Simulation summary

Calculations on Cd2 S1 Se1 [P$\bar{4}$m2] with PET-OMAD-S (machine-learned potential) yield a bulk modulus K of 55 GPa.
Calculations on H4 K1 N2 Rb1 [Pm] (uniaxial strain ε = +0.75% along [100]) with DFT (r2SCAN) yield an elastic strain energy of 0.019 meV atom⁻¹ and a uniaxial stress (tension positive) of 0.198 GPa.
With DFT (r2SCAN), we obtain for Cd4 Mg1 Te6 Zn1 [Cm] (-0.5% (001) biaxial strain) a m$_e$* of 0.11 mₑ.
Calculations on C2 In1 V1 [R3m] (+4.5% (11$\bar{2}$0) biaxial strain, out-of-plane dimension fixed) with rSCAN yield a theoretical minimum direct energy gap of 1.234 eV.
With optB88-vdW, we obtain for PbSiP2 [R3m] (+1.6% biaxial strain in the (0001) plane) an elastic strain energy of 4.839 meV atom⁻¹ and an average in-plane stress (tensile positive) of 1.716 GPa.
With DFT (PBEsol), we obtain for Mg4 O8 Sn1 Zr1 [P2/m] (remark: doubtful) a hole effective mass (harmonic mean over directions) of 1.443 mₑ.
Calculations on Bi2 Se3 Te3 Y2 [Cm] (-4.5% (100) biaxial strain) with r²SCAN+D3(BJ) yield a lattice parameter a of 20.95 angstrom, a unit-cell parameter b of 4.050 angstrom, a unit cell dimension c of 7.007 angstrom, a ρ of 6.832 g/cm3, a mean nearest-neighbor separation of 2.886 angstrom and a smallest first-neighbour distance of tellurium of 2.942 angstrom.
With DFT (PBE), we obtain for GeSi5 [Pmma] (-2.4% uniaxial strain along [010], other dimensions held) a hole effective mass (harmonic mean over directions) of 0.203 mₑ, an elastic strain energy of 6.681 meV atom⁻¹ and a uniaxial stress (tension positive) of -4.381 GPa.
Calculations on wurtzite aluminum nitride [P6$_3$mc] with PBEsol+D3 yield a G$_H$ of 118.4 GPa, an isotropic Young's modulus in the Voigt–Reuss–Hill (VRH) scheme of 296.9 GPa, a ΔE relative to the B1 phase of -31.74 meV atom⁻¹, a Poisson's ratio (Voigt–Reuss–Hill average) of 0.254 and a H$_V$ (empirical estimate) of 17.88 GPa. When it is measured, the shear modulus is 137 GPa (ceramic, 298 K), the Young's modulus is 320 GPa (ceramic, hot isostatically pressed), the Poisson's ratio is 0.24 (ceramic) and the Knoop hardness is 1230 kgf/mm² (100 g load).
Calculations on Ge1 O8 Zr3 [Pmmm] (uniaxial strain ε = +2% along [010]) with DFT (PBE) yield a theoretical minimum direct energy gap of 1.195 eV.
With DFT (PBEsol), we obtain for W2MoSi6 [C222] a bulk modulus K of 230 GPa.
Calculations on BaPbGe2O6 [P4/mmm] with DFT (PBE) (remark: doubtful) yield a mean density of states in a window of roughly ±0.2 eV centred on E$_F$ of 0.059 states/eV per atom.
Calculations on As1 In3 P1 Sb1 [Imm2] with hybrid DFT (HSE06) yield a theoretical minimum direct energy gap of 0.641 eV.
Calculations on Au3 Zn1 [Pm$\bar{3}$m] with DFT (PBEsol) yield a ρ of 16.76 g/cm3, a mean nearest-neighbor separation of 2.844 angstrom, a lattice parameter a of 4.021 angstrom and an average distance from the Zn site to its 12 nearest neighbors of 2.844 angstrom.
Calculations on Au1 In2 Sb3 [Imm2] (keeping the In$_2$GaSb$_3$ lattice) with DFT (r2SCAN) yield a mean density of states in a window of roughly ±0.2 eV centred on E$_F$ of 0.515 states/eV per atom.
Calculations on Cl1 Co2 N1 [P3m1] with PET-OMat-S (machine-learned potential) yield a bulk modulus K of 85 GPa.
Calculations on Bi1 Cl1 Eu1 O2 [Cmcm] with PBE+U yield a max. atomic spin moment m$_s$ of 6.730 Bohr magnetons.
Calculations on Cu1 Mg1 O2 [P$\bar{6}$m2] with MACE-MPA-0 (machine-learned potential) (remark: without LO-TO splitting) yield an ω$_{max}$(Γ) of 496 cm-1.
Calculations on Ag2 Cu1 Sn1 [P3m1] (at 20 GPa) with DFT (r2SCAN) yield a mean density of states in a window of roughly ±0.2 eV centred on E$_F$ of 0.280 states/eV per atom and an avg. Fermi velocity v$_F$ of 9.827 10⁵ m/s.
Calculations on Hf4Se3S5 [Cm] (Cm order with 50% unlike pairs) with PBEsol+D3(BJ) yield a ΔH$_f$ of -1.56 eV per atom.
Calculations on Ge3 Ni2 Pd2 Si1 [Pm] (+2% (001) biaxial strain) with DFT (PBE) yield a mean density of states in a window of roughly ±0.2 eV centred on E$_F$ of 0.286 states/eV per atom.
Calculations on Fe (iron) [I4/mmm] (-1.2% (110) biaxial strain) with DFT (PBE) yield a mean density of states in a window of roughly ±0.4 eV centred on E$_F$ of 1.302 states/eV per atom, a highest Gamma-point phonon wavenumber of the calculated cell of 272.3 cm-1, a max. atomic spin moment m$_s$ of 1.521 Bohr magnetons, an elastic strain energy of 2.169 meV atom⁻¹ and an average in-plane stress (tensile positive) of -2.620 GPa. In experiments on unstrained Fe (γ (fcc)), the ordered moment is 0.7 μB (for Fe, precipitates in fcc copper, 1.5-4.6 K, neutron diffraction).
Calculations on F5 Li1 V1 [C2/c] (ferromagnetically ordered) with PBE0 yield a net magnetic moment μ of 0.14 μB per atom.
Calculations on Sr2ZrHfO6 [P4mm] with MACE-MPA-0 (machine-learned potential) (remark: without LO-TO splitting) yield an ω$_{max}$(Γ) of 779 cm-1.